DFT results

orthorhombic Ag3MoRu3W (#38), same cell size and shape as WMoRu3Ir3 by r²SCAN+SOC => density of states within about 0.2 eV of the Fermi level 0.608 states/eV per atom
tetragonal B2BaCu2 (#139) by vdW-DF-cx => volume 15.8 Å³/atom